orthorhombic Cs₃AuGe₄ (Pmmn, no. 59), (100) face, 17.8 Å thin film by vdW-DF3-opt1 => electron affinity 2.42 eV
tetragonal Fr₂VOF₅ (I4mm, no. 107), S incorporated on the O sublattice (S_O), on 1 of 4 sublattice sites by HSE06+SOC => calculated widest DOS gap near the Fermi level E_F 3.030 eV, calculated energy gap between occupied and unoccupied states 3.030 eV
rhombohedral RuNi₂Cu (R3m, no. 160), (112̄0) face, 3.8 Å thin film by hybrid DFT (HSE06) => calculated band-gap energy 0.00 eV
Zr2IBr5 (Amm2), S substituting for I, 1 in 4 by r2SCAN+D3(BJ)-ATM => substitution energy -0.47 eV